Calculated properties

| compound | functional | length of the first reactant's niobium–fluorine bond undergoing reaction [Å] | BO_Mayer(Nb–F) of the reacting bond in reactant 1 | Hirshfeld partial charge on the Nb atom of the first reactant [e] | bond distance d(B–H) (reactant 2, reacting bond) [Å] | BO_Mayer(B–H) of the reacting bond in reactant 2 | Hirshfeld atomic charge q(B) in the second reactant [e] |
|---|---|---|---|---|---|---|---|
| gas-phase ligand exchange between NbH<sub>3</sub>F<sub>2</sub> and BH<sub>3</sub> to form NbH<sub>4</sub>F and BH<sub>2</sub>F | ωB97X-D3(BJ) | 1.85 | 0.96 | 0.81 | 1.20 | 0.98 | 0.18 |